Calculated properties

Al9TiY2 (P-3m1, #164); PBEsol+DMFT; largest lasting moment of a d shell in the paramagnet 0.125 μB; largest instantaneous moment of a d shell 1.651 μB; mass enhancement of the quasiparticles 1.043